Computed values

[DFT-PBEsol] Ce-alloyed polar Pca2₁ Hf0.5Zr0.5O2 with Ce on 6.25% of cation sites, (001) film, +2% biaxial strain, one Hf15Zr15Ce2O64 SQS (remark: not checked against measurements): average low-frequency dielectric constant at constant strain = 28.2, out-of-plane static relative permittivity of the film, strain-clamped = 28.6, ε∞ (mean) = 5.50, low-frequency dielectric constant along [100], the long axis, at constant strain = 23.8, low-frequency dielectric constant along [010], clamped cell = 32.4, clamped static relative permittivity along the polar axis c = 28.6
[r²SCAN+rVV10] P42/nmc-phase Hf0.5Zr0.5O2 whose cation sites are 6.25% Sb and whose O sites are 1.56% vacant, the vacancies compensating the dopant, zero external stress, random alloy modelled by one Hf15Zr15Sb2O63 SQS (remark: this method missed its lab check; the tetragonal cell is distorted, and is tetragonal only on average): average low-frequency dielectric constant at constant strain = 36.7, minimum principal value of the static relative permittivity tensor at fixed strain = 22.8, median principal value of the static relative permittivity tensor, constant strain = 38.3, largest principal static εr at constant strain = 49.1
[DFT-r2SCAN] tetragonal (P42/nmc) ZrO2 doped with 9.38 at.% Ce (cation basis), zero external stress, random alloy modelled by one Zr29Ce3O64 SQS (remark: the same calculation in r2SCAN+rVV10 missed its lab check): average low-frequency dielectric constant at constant strain = 52.6, minimum principal value of the static relative permittivity tensor at fixed strain = 20.2, median principal value of the static relative permittivity tensor, constant strain = 66.5, largest principal static εr at constant strain = 71.0
[DFT-PBEsol] P21/c monoclinic phase of ZrO2 with Ge dopants occupying 6.25% of cation sites, on a (001) polar-phase template at +2% epitaxial strain, in its own energetically favored orientation, one Zr30Ge2O64 quasirandom configuration (remark: not checked against measurements): average low-frequency dielectric constant at constant strain = 20.7, εzz(0) at fixed strain, z along the film normal, long and twofold axes perpendicular to z = 23.2, ε∞ (mean) = 5.26, minimum principal value of the static relative permittivity tensor at fixed strain = 17.8, median principal value of the static relative permittivity tensor, constant strain = 21.1, largest principal static εr at constant strain = 23.2
[DFT (LDA)] P42/nmc-phase Hf0.5Zr0.5O2 whose cation sites are 6.25% Lu and whose O sites are 1.56% vacant, the vacancies compensating the dopant, on a (001) polar-phase template at 0% epitaxial strain, in its own energetically favored orientation, one Hf15Zr15Lu2O63 quasirandom configuration (remark: the same calculation in r2SCAN+rVV10 missed its lab check): average low-frequency dielectric constant at constant strain = 45.3, clamped out-of-plane static dielectric constant with the c axis lying in the film plane = 57.7, minimum principal value of the static relative permittivity tensor at fixed strain = 20.7, median principal value of the static relative permittivity tensor, constant strain = 54.5, largest principal static εr at constant strain = 60.7
[DFT-PBEsol] manganese-doped ZrO2 in the polar Pca2_1 phase, Mn on 6.25% of cation sites with compensating V_O on 3.12% of O sites, zero external stress, random alloy modelled by one Zr30Mn2O62 SQS: average low-frequency dielectric constant at constant strain = 26.2, low-frequency dielectric constant along [100], the long axis, at constant strain = 22.3, low-frequency dielectric constant along [010], clamped cell = 27.5, clamped static relative permittivity along the polar axis c = 28.8
[DFT-r2SCAN] Lu-doped m-HfO2 (P21/c), 18.8 cat% Lu, with 4.69% compensating O vacancies, zero external stress, random alloy modelled by one Hf26Lu6O61 SQS: average low-frequency dielectric constant at constant strain = 16.6, minimum principal value of the static relative permittivity tensor at fixed strain = 14.7, median principal value of the static relative permittivity tensor, constant strain = 17.1, largest principal static εr at constant strain = 18.0
[DFT-PBEsol] P42/nmc-phase HfO2 whose cation sites are 6.25% Gd and whose O sites are 1.56% vacant, the vacancies compensating the dopant, on a (001) polar-phase template at -3% epitaxial strain, in its own energetically favored orientation, one Hf30Gd2O63 quasirandom configuration (remark: the same calculation in r2SCAN+rVV10 missed its lab check): average low-frequency dielectric constant at constant strain = 42.1, total (electronic + ionic) out-of-plane dielectric constant at fixed strain, with the fourfold axis normal to the film = 20.6, minimum principal value of the static relative permittivity tensor at fixed strain = 20.5, median principal value of the static relative permittivity tensor, constant strain = 51.1, largest principal static εr at constant strain = 54.6